First-principles data

[r2SCAN ΔSCF on r2SCAN+rVV10 geometries] pristine Mo(110), Cl atom (bonded to B, and to Mo of the surface; one of 3 alike) of intact adsorbed BCl3, coverage 0.89 × 10¹⁴ cm⁻² (remark: its lab check passed, but had no case like this; at best metastable, as a reacted form is lower): Cl 2p3/2 core-level binding energy relative to E_F (calibrated against one experimental peak) = 199.74 eV